Calculated properties

With r2SCAN+rVV10//rev-vdW-DF2, we obtain for N2* on C6H6-precovered Mo(110), 1.7 C6H6 nm⁻² (cell cross-section 1.75 nm^2) (remark: the same calculation in rev-vdW-DF2 missed its lab check on clean surfaces; the clean surface's cell may differ in width) an adsorption energy relative to that on the clean surface (positive = destabilized) of -0.05 eV.

With r2SCAN+rVV10//rev-vdW-DF2, we obtain for HCOO on Ru(0001) in the presence of preadsorbed Cp (1.3 × 10¹⁴ cm⁻²) (cell cross-section 1.59 nm^2) (remark: the same calculation in rev-vdW-DF2 missed its lab check on clean surfaces; the clean surface's cell may differ in width) an adsorption energy relative to that on the clean surface (positive = destabilized) of -0.17 eV.

Calculations on adsorbed CH3CH(CH3)OH on Me-amd-precovered (2.5 nm⁻²) Ir(111) (1.61 nm² cell, Me-amd: N,N'-dimethylacetamidinate) with RPBE//rev-vdW-DF2 (remark: the same calculation in rev-vdW-DF2 missed its lab check on clean surfaces; the clean surface's cell may differ in width; it binds differently on the clean surface) yield an adsorption energy relative to that on the clean surface (positive = destabilized) of 0.30 eV.

Calculations on CoCp2 adsorbed on Co/Si-terminated CoSi(100) precovered with 6.4 Cl per nm² (cell cross-section 1.56 nm^2) with r2SCAN+rVV10//rev-vdW-DF2 (remark: the same calculation in rev-vdW-DF2 missed its lab check on clean surfaces; includes a transfer of charge that depends on the cell, and is probably overstated; the energy of spin polarization is rev-vdW-DF2's; the slab's lower magnetic state isn't used; it binds differently on the clean surface) yield an adsorption energy relative to that on the clean surface (positive = destabilized) of -0.97 eV.

Calculations on Al adatom on Rh(111) precovered with 11.4 Al atoms per nm² (cell cross-section 1.57 nm^2) with rev-vdW-DF2 (remark: this method missed its lab check on clean surfaces; the surface itself rearranges; the layer has a lower arrangement that the search missed; the search may have missed a lower arrangement of the layer; the clean surface's cell may differ in width) yield an adsorption energy relative to that on the clean surface (positive = destabilized) of 0.23 eV.